{"formula": "m-HfO2(001) on a-SiO2", "case": "O atom (bonded to 1 Si at 1.60 Å and 1 Hf at 2.00 Å with an angle of 129°; 8.1 Å from the defect's centre; 0.9 Å into the amorphous SiO2 from the other interface) at interstitial H (charge -1; 4.7 Å into the amorphous SiO2 from the interface) in a stack", "xc": "PBEsol ΔSCF on HSE06 geometries", "remark": "atoms' shifts narrowly missed their lab check; one small model of the interface; includes this model's interface dipole", "O 1s core-level shift relative to the mean binding energy inside the defect-free monoclinic HfO2 [eV]": -0.09, "initial-state contribution to the O 1s core-level shift relative to the average line inside defect-free monoclinic HfO2 [eV]": -0.87, "total minus initial-state O 1s binding-energy shift, both referenced to the average inside monoclinic HfO2 without the defect [eV]": 0.78}
{"formula": "Ga2O3 with an amorphous structure", "case": "Ga atom (bonded to 4 O; 3.50 Å from the defect) at interstitial H (charge -1; as a hydroxyl; nearest metals Ga at 2.4 Å, Ga at 2.4 Å, Ga at 2.9 Å, Ga at 3.3 Å and Ga at 3.4 Å)", "xc": "HSE06 on r2SCAN geometries", "remark": "such values missed their lab check; a learned potential made the glass; metals trap two of the electrons; includes a lasting rearrangement of the glass", "⁷¹Ga quadrupole coupling constant (C_Q) [MHz]": -14.5}
{"formula": "clean Si(001)-2×1", "case": "band of the wag of AsH2 bonded to Si (one mode per cell) at the reacting site after the step AsH3(g) → AsH2* + H* (at the two atoms of one dimer (bare Si and bare Sn)), 2.4 nm² cell", "xc": "DFT (PBEsol)", "remark": "the product may have lower forms", "harmonic vibrational frequency [cm^-1]": 569}
{"formula": "amorphous In2O3 (in cells of 150 atoms)", "xc": "DD-RSH-CAM (Thomas-Fermi range)", "remark": "a learned potential made the glass; this method's gaps are too wide, to judge by measurements; larger cells give narrower gaps", "calculated Eg (incl. band tails) [eV]": 3.13}
{"formula": "MgF2(110) slab", "case": "reaction Mg* + F* + H(Me2amd)(g) → Mg(Me2amd)* + HF(g) (Me2amd = N,N'-dimethylacetamidinate) at a top Mg atom (originally bonded to 5 F), A = 1.58 nm² per surface cell", "xc": "RPBE//r2SCAN+rVV10", "remark": "not checked against measurements", "ΔE of ligand uptake [eV]": 1.29}
{"formula": "amorphous SiO2 with 4.1 OH per nm²", "case": "etch step (*O)3Si(OH) + HF(g) → (*O)3SiF + H2O(g) (HF replacing OH), at a site where one Si atom starts bonded to O at 1.60, O at 1.63, O at 1.64, O at 1.64 Å, 1.45 nm² cell", "xc": "RPBE//r2SCAN+rVV10", "remark": "not checked against measurements; one patch of a glass that a learned potential made; one site of one small amorphous model; the surface is metastable, as it has a lower form", "adsorption energy before reaction (negative if bound) [eV]": -0.27}
{"formula": "post-reaction complex of the abstraction MoBr4 + SiCl3 → MoBr3 + SiBrCl3 in the gas phase", "case": "quartet spin state", "xc": "r2SCAN-D4//ωB97X-D3(BJ)", "remark": "not checked against measurements", "298 K enthalpy referenced to the isolated reactants [kJ mol⁻¹]": -79.1}
{"formula": "monoclinic HfO2", "sg": "P21/c", "case": "F on O's site next to Nb on Hf's site, charge +1, spin 1/2, on the O site with 3 Hf at a mean 2.08 Å, about C1 symmetry, nucleus: F with 2 Hf at 2.13 to 2.25 Å and 1 Nb at 2.22 Å, part of the defect, 2.22 Å from the atom with the most spin", "xc": "hybrid DFT (HSE06)", "spin-up minus spin-down electron count in the atom's Voronoi cell [electrons]": 0.034, "local p-channel spin population (PAW-sphere projection) [electrons]": 0.006}